C at a vacancy of Ni near Ni on Al's site in Ni2Al3 in P-3m1 (one Al(2d) atom replaced) was studied in r²SCAN (remark: not checked against measurements), where its formation energy relative to that of off-center C on Al's site, at the 2d Al site equals -0.14 eV.